According to r2SCAN-D4//ωB97X-D3(BJ), the gas-phase addition reaction of MoO2Cl2 with H2O giving MoO(OH)2Cl2 (remark: not checked against measurements) has a reaction enthalpy at 298 K of -9.8 kJ/mol.